Simulation summary

HSE06-D3(BJ)//r²SCAN+rVV10 run on amorphous Al2O3 with 7.2 OH per 100 Å² of surface, reaction MoCl5 → MoCl4* + Cl* at a full inhibitor layer of benzotriazole (bound by benzotriazole + OH* → C6H4N3* + H2O; 3.6 per nm²), less one molecule per cell,, lateral cell area: 1.11 nm² (remark: not checked against measurements; a product has no bond to the surface, and might desorb; one patch of a glass that a learned potential made; other bonds change too; the slab has a lower form) finished: reaction energy (from the separated reactants to the adsorbed products) = -2.24 eV
rev-vdW-DF2 run on cyclo[CH2CH2CH2CH2CHCH]* to cyclo[CH2CH2CH2CHCHCH]* + H* over Ru/Si-terminated CsCl-type RuSi(110) (remark: not checked against measurements) finished: reaction energy (each species adsorbed separately) = 0.30 eV
RPBE//rev-vdW-DF2 run on reaction Co(Me-amd)2* → Co(CH3NC(CH3)NCH2)(Me-amd)* + H* on Al/Co-terminated CoAl(110), Me-amd: N,N'-dimethylacetamidinate (remark: this method puts whole depositions too far uphill) finished: reaction energy (each species adsorbed separately) = -0.60 eV
RPBE//rev-vdW-DF2 run on the reaction CpH* → (Cp)* + H* on Rh(111) (remark: not checked against measurements) finished: reaction energy (each species adsorbed separately) = -0.53 eV
RPBE//rev-vdW-DF2 run on surface reaction CH2OH_ads → HCHO_ads + H_ads on TiN(100), N/Ti termination (remark: not checked against measurements) finished: reaction energy (each species adsorbed separately) = 0.06 eV
r²SCAN+rVV10 run on hydrogenated amorphous silicon carbonitride (SiCN:H) with 39% H (modelled as Si36N22C28H54), reaction Si-N + H2O → Si-OH + H-N of one molecule with one Si-N bond, at one 1.77 Å bond picked for a low transition state, with the attacked Si bonded to 2 N and 2 C, and the leaving N to 1 H and 2 Si at angles of 116° and 118° to the bond (remark: this method missed its lab check on reaction energies; the glass is a bond-switching model) finished: reaction energy (from the free gas and the empty glass, negative if favourable) = -1.05 eV
HSE06-D3(BJ)//r²SCAN+rVV10 run on otherwise H-covered Si(001)-2×1 with unrebonded SB steps, reaction SiHCl(g) → SiHCl* (addition to dangling bonds; the Si atom bridges the two sites) at two neighbouring atoms of a step's edge (bare Si and bare Si), 4.73 nm² cell (remark: not checked against measurements) finished: reaction energy (from the separated reactants to the product) = -3.75 eV
r²SCAN+rVV10//rev-vdW-DF2 run on surface reaction cyclo[C(CHCH2)CHCHCHCH](ads) → cyclo[C(CCH2)CHCHCHCH](ads) + H(ads) on IrAl(110) with mixed Al/Ir termination (remark: not checked against measurements) finished: reaction energy (each species adsorbed separately) = 0.39 eV
optB88-vdW//rev-vdW-DF2 run on bond scission of adsorbed HCO that gives CO* and H* on ruthenium (10-11) (remark: not checked against measurements) finished: reaction energy (each species adsorbed separately) = -0.60 eV
optB88-vdW//rev-vdW-DF2 run on the reaction Al(CH3)2Cl* → Al(CH3)2* + Cl* on Mo(110) (remark: this method puts whole depositions too far uphill) finished: reaction energy (each species adsorbed separately) = -0.41 eV
r²SCAN+rVV10 run on amorphous SiO2 with 4.1 OH per 100 Å² of surface, reaction O-H* + HfCp(NMe2)3 → O-Hf(C5H5)(NMe2)2* + HNMe2 (HfCp(NMe2)3 = (cyclopentadienyl)tris(dimethylamido)hafnium) at a full inhibitor layer of 1,3-dimethylimidazol-2-ylidene (bound by IMe + H* → C5H9N2*; 0.7 per nm²), lateral cell area: 1.45 nm² (remark: not checked against measurements; one patch of a glass that a learned potential made; the separated products may be too high; the slab has a lower form) finished: reaction energy (from the separated reactants to the separated products) = -1.67 eV
RPBE//rev-vdW-DF2 run on the reaction CHNH2* → NH2* + CH* on Si/Ti-terminated C54-TiSi2(131) (axes a < b < c) (remark: not checked against measurements) finished: reaction energy (each species adsorbed separately) = -0.68 eV
rev-vdW-DF2//r²SCAN+rVV10 run on Cu(100) with its terrace covered by 3.9 F per nm², etch step *CuF + *F → CuF2(g) (the Cu is an adatom, and takes F from the terrace), lateral cell area of 1.01 nm² (remark: not checked against measurements; the open-shell product is less sure) finished: reaction energy (to the separated products) = 2.73 eV, desorption energy of the gaseous product = 2.98 eV
optB88-vdW//rev-vdW-DF2 run on the reaction Al(CH3)Cl2* → AlCl2* + CH3* on Al/Sc-terminated Al3Sc(111) (remark: this method puts whole depositions too far uphill) finished: reaction energy (each species adsorbed separately) = 0.25 eV
ωB97M-V//r²SCAN+rVV10 run on amorphous Si3N4 with 4.3 NH2 and 4.3 NH per nm², reaction [C2H3O2]* + Mo(NtBu)2(NMe2)2 → NMe2* + [C2H3O2]Mo(NtBu)2(NMe2) (Mo(NtBu)2(NMe2)2 = bis(tert-butylimido)bis(dimethylamido)molybdenum) at a full inhibitor layer of acetic acid (bound by AcOH + NH2* → C2H3O2* + NH3; 4.3 per nm²), 1.16 nm² cell (remark: not checked against measurements; its edge-sharing tetrahedra may be unusually reactive; one patch of a glass that a learned potential made; other bonds change too; the slab has a lower form) finished: reaction energy (from the separated reactants to the adsorbed products) = 0.39 eV, reaction energy (from the separated reactants to the separated products) = 1.31 eV
rev-vdW-DF2 run on reaction Ta((CH3)3CN)(N(CH3)2)(NH3)* → Ta((CH3)3CN)(NH3)* + N(CH3)2* on N-terminated ε-TaN(10-11) (remark: this method puts whole depositions too far uphill) finished: reaction energy (each species adsorbed separately) = 0.22 eV
RPBE//rev-vdW-DF2 run on Ir(111): O2* → 2 O* (remark: not checked against measurements) finished: reaction energy (each species adsorbed separately) = -2.16 eV
optB88-vdW//rev-vdW-DF2 run on reaction TiCpCl3* + Al(CH3)3* → Al(CH3)3Cl* + TiCpCl2* on Al-terminated Al3Ti(110) (remark: this method puts whole depositions too far uphill) finished: reaction energy (each species adsorbed separately) = -0.62 eV
r²SCAN+rVV10//rev-vdW-DF2 run on the reaction CH3C(NH)NH2* → CH3C(N)NH2* + H* on Co(0001) (remark: not checked against measurements) finished: reaction energy (each species adsorbed separately) = -0.70 eV
rev-vdW-DF2//r²SCAN+rVV10 run on Nb(110) with its terrace covered by 7.3 F per nm², etch step *NbF3 + *F → NbF4(g) (the Nb is an adatom, and takes F from the terrace), lateral cell area of 1.23 nm² (remark: not checked against measurements) finished: reaction energy (to the adsorbed products, before desorption) = -0.06 eV, reaction energy (to the adsorbed product in its lowest form found) = -0.35 eV
rev-vdW-DF2 run on decomposition PF3* → PF2* + F* over Si-terminated PtSi(011), indexed with b < a < c (remark: not checked against measurements) finished: reaction energy (each species adsorbed separately) = -1.29 eV
r²SCAN+rVV10//rev-vdW-DF2 run on Si2H6* + Cl* -> SiH3SiH2* + HCl* step on the Si-terminated tetragonal WSi2(112) slab (remark: not checked against measurements) finished: reaction energy (each species adsorbed separately) = 0.62 eV
HSE06-D3(BJ)//r²SCAN+rVV10 run on H-terminated Ge(001)-(2×1) under −3.0% biaxial strain, reaction H* + H* → H2(g) (recombinative desorption) with one atom from each of two neighbouring top atoms that aren't dimerised (GeH-H and GeH-H), 2.41 nm² slab cell (remark: not checked against measurements) finished: reaction energy (to the separated products) = -0.02 eV, reaction energy (to the adsorbed products, before desorption) = -0.04 eV, desorption energy of the gaseous product = 0.02 eV